Relaxed structures from a DFT study of the aqueous cleavage of the In-N bond of [In(OH)3-NH2]⁻ (a cluster model of InN in an alkali) by H2O2 (keeping its O-O bond); 3 further explicit waters

They can include metastable forms and fragments. Learned potentials proposed many of the starting structures.

An intermediate (13 H, 1 In, 1 N and 8 O atoms, charge -1, singlet), relaxed in B3LYP-D4 in a continuum of water:
23
pbc="F F F"
O 0.782 -1.212 -1.468
In -0.783 0.06 -0.715
O -2.435 -0.482 -1.926
O 0.004 1.795 -1.75
N -2.089 1.621 0.382
O 1.519 2.324 0.231
O 1.007 1.17 0.939
O -0.935 -1.261 0.958
O 2.617 -0.867 0.402
O 1.104 -2.279 2.253
H 1.075 -0.875 -2.327
H -2.179 -1.21 -2.511
H 0.534 1.493 -2.503
H -2.44 2.33 -0.266
H -2.902 1.204 0.843
H -1.552 2.11 1.102
H 1.721 0.475 0.798
H 0.986 2.236 -0.643
H -1.637 -0.982 1.563
H 2.001 -1.042 -0.376
H 2.251 -1.454 1.105
H 0.291 -1.915 1.773
H 1.06 -3.239 2.137

The reactants' complex (13 H, 1 In, 1 N and 8 O atoms, charge -1, singlet), relaxed in B3LYP-D4 in a continuum of water:
23
pbc="F F F"
O -0.038 -1.576 1.435
In -0.732 0.182 0.354
O -1.333 -1.076 -1.298
O 1.422 0.262 -0.723
N -1.133 2.051 -0.963
O 2.427 0.034 2.501
O 2.443 -1.019 1.5
O 0.405 1.421 1.723
O 0.732 -1.308 -2.85
O -2.642 0.462 1.266
H -0.255 -2.374 0.932
H -2.115 -0.703 -1.732
H 1.998 -0.193 -0.066
H -1.171 2.906 -0.403
H -0.396 2.181 -1.661
H -2.019 1.982 -1.47
H 1.466 -1.365 1.515
H 1.024 -2.231 -2.823
H -0.13 -1.279 -2.31
H 1.634 0.624 2.207
H -0.153 1.618 2.49
H -2.804 -0.263 1.887
H 1.37 -0.335 -1.509
